Compound, System, Method, Remark, Oxygen-17 quadrupolar coupling C_Q [MHz]
amorphous InGaZnO4 (cooled at 3 K/ps), "O atom (bonded to 1 In, 1 Ga and 2 Zn at 1.94 to 2.15 Å), defect-free, quenched sample 3", HSE06 on r2SCAN geometries, such values missed their lab check; a learned potential made the glass, 2.93